compound	case	method	remark	log10 of the net rate per site in s⁻¹, ignoring competing reactions (150 °C)	log10 of the net rate per site in s⁻¹, ignoring competing reactions (250 °C)	log10 of the net rate per site in s⁻¹, ignoring competing reactions (350 °C)
amorphous SiO2 surface bearing 4.1 OH groups per nm²	reaction O-[C3H9Si]* + AlCl3 → O-AlCl2* + [C3H9Si]Cl at a full inhibitor layer of (dimethylamino)trimethylsilane (bound by SiMe3(NMe2) + H* → SiC3H9* + C2H7N; 2.8 per nm²), less one molecule per cell,, 1.45 nm² cell, gas at 10 Pa	transition-state theory on ωB97M-V//r2SCAN+rVV10	not checked against measurements; one patch of a glass that a learned potential made; the slab has a lower form; with estimated vibrations	-4.5	-1.2	-0.4